Calculated properties

Compound & Space group & Case & Theory & Result & measured \\
\hline
CaSn$_{2}$ & #164 & +4.5% uniaxial strain parallel to [11$\bar{2}$0] & optPBE-vdW & cell volume per atom 31.3 Å^3/atom & - \\
SICl & #1 & - & DD-RSH-CAM & computed electronic band gap 3.08 eV & - \\
In$_{4}$Al$_{3}$As$_{2}$P$_{5}$ & #160 & - & HSE06 & computed electronic band gap 1.46 eV & - \\
galena (PbS) & Fm-3m & +1.5% uniaxial strain along [110] & r2SCAN+rVV10 & ρ 7.538 g/cc; mean NN distance 2.969 angstrom; distance from sulfur to the closest atom in its first coordination shell 2.969 angstrom; maximum first-shell S–neighbour separation r$_{max}$ 2.980 angstrom; mean transverse normal strain -0.481 % & unstrained PbS (Fm-3m): density 7.5 g/cm³ (300 K) \\
V$_{3}$W$_{5}$ & #229 & under biaxial strain of +0.75% in the (110) plane & r2SCAN & ρ 14.89 g/cc; mean NN distance 2.675 angstrom; distance from tungsten to the closest atom in its first coordination shell 2.675 angstrom; maximum first-shell W–neighbour separation r$_{max}$ 2.701 angstrom; strain perpendicular to the (110) plane -0.719 % & - \\
NiPtSb$_{2}$ & #164 & - & MACE-MPA-0 (machine-learned potential) & cell volume per atom 19.5 Å^3/atom & - \\
InGaB$_{2}$As$_{4}$ & #38 & - & PET-MAD-S 1.6 (machine-learned potential) & VRH shear modulus G 53.45 GPa; modulus of elasticity (Hill average) 132.7 GPa; polycrystalline Poisson's ratio ν (Hill average) 0.241; empirically predicted hardness H$_{V}$ 8.071 GPa; speed of sound (longitudinal, polycrystalline) 5.348 km s⁻¹; speed of sound (shear waves, polycrystal) 3.122 km s⁻¹ & - \\
In$_{2}$AlAs$_{2}$Sb & #8 & - & r2SCAN & computed minimum direct band gap 0.485 eV & - \\